Calculated properties

Compound & Symmetry & Case & Theory & Remark & Result \\
\hline
wurtzite Zn0.67Mg0.33O doped with Li on 8.33% of cation sites and charge-compensated by vacancies on 4.17% of the O sites & - & stress-free, one quasi-random Zn28Mg16Li4O46 cell & DFT (LDA) & not checked against measurements & lattice parameter a 3.217 Å; unit-cell dimension along the c axis 5.102 Å \\
oxygen–lanthanum neutral-atom pair in isolation & - & lowest electronic state found, head-on collision, by centre-of-mass energy & scalar-relativistic ωB97M-V & not checked against measurements & distance of closest approach r0 at E = 1 eV 1.337 Å; distance of closest approach r0 at E = 3 eV 1.307 Å; distance of closest approach r0 at E = 10 eV 1.228 Å; distance of closest approach r0 at E = 30 eV 1.099 Å; distance of closest approach r0 at E = 100 eV 0.910 Å; distance of closest approach r0 at E = 300 eV 0.699 Å \\
amorphous Al2O3 with 7.2 OH per nm² & - & isopropoxodimethylaluminium adsorbed on a full inhibitor layer of bis(dimethylamino)dimethylsilane (bound by SiMe2(NMe2)2 + H* → SiC4H12N* + C2H7N; 1.8 per nm²), 1.11 nm² cell, gas at 10 Pa & transition-state theory on ωB97M-V//r2SCAN+rVV10 & not checked against measurements; one patch of a glass that a learned potential made; the slab has a lower form; with estimated vibrations & log₁₀ of the equilibrium fractional surface coverage of the undissociated molecule at 250 °C, reactions excluded 0.0 \\
oxygen vacancy (V_O) in amorphous indium gallium oxide with In:Ga = 1:5 & - & 180-atom sample no. 3 & DD-PBE0 + transition-state theory with r2SCAN prefactors & a learned potential made the glass; not checked against measurements; corrected for the glass's own relaxation & log₁₀ Dq (cm² s⁻¹), q = +2, at 100 °C -27.0; log₁₀ Dq (cm² s⁻¹), q = +2, at 200 °C -21.6; log₁₀ Dq (cm² s⁻¹), q = +2, at 300 °C -18.1; log₁₀ Dq (cm² s⁻¹), q = +2, at 400 °C -15.6 \\
cyclo[C(CH3)CH2CH2CH2CH](ads) on Ir(111) & - & - & optB88-vdW//rev-vdW-DF2 & the same calculation in rev-vdW-DF2 missed its lab check & adsorbate binding energy (negative = attractive) -1.41 eV; energy of formation from CH4(g) and H2(g) 3.83 eV \\
otherwise pristine Si(001)-2×1 surface except for one Sn atom located just underneath the site & - & reaction H* + H* → H2(g) (recombinative desorption) at the two atoms of one dimer (Si-H and Si-H), 2.36 nm² cell & transition-state theory on rev-vdW-DF2//r2SCAN+rVV10 & r2SCAN+rVV10 missed its lab check on barriers & log10 of the rate coefficient for crossing the barrier, in s⁻¹, at 400 °C -3.4; log10 of the rate coefficient for crossing the barrier, in s⁻¹, at 600 °C 0.5; log10 of the rate coefficient for crossing the barrier, in s⁻¹, at 800 °C 3.0; log10 of the rate coefficient for crossing the barrier, in s⁻¹, at 1000 °C 4.6 \\
Y-Ni-Bi compound Y5Ni2Bi & I4/mcm & r2SCAN structure & HSE06 + Boltzmann transport with a constant mean free path & not checked against measurements & relative resistivity change in a transverse magnetic field (orbital effect, averaged over three axes, B times mean free path of 100 T nm) 6.0 %; relative resistivity change in a transverse magnetic field (orbital effect, averaged over three axes, B times mean free path of 1000 T nm) 120 %; relative resistivity change from orbital motion in a longitudinal magnetic field, averaged over three axes at Bℓ = 100 T nm 3.1 %; relative resistivity change from orbital motion in a longitudinal magnetic field, averaged over three axes at Bℓ = 1000 T nm 34 % \\
gas-phase dissociative ionization e⁻ + MeCN → CH2CN + H⁺ + 2 e⁻ & - & parent molecule: acetonitrile & PBE0-D3(BJ)//ωB97X-D3(BJ) & - & thermodynamic threshold energy at 0 K 17.54 eV \\